## tetragonal SnWO₅ (tin tungsten oxide) in I4mm, no. 107
LDA results
remark: doubtful
directionally averaged hole effective mass (harmonic mean): 1.528 m_0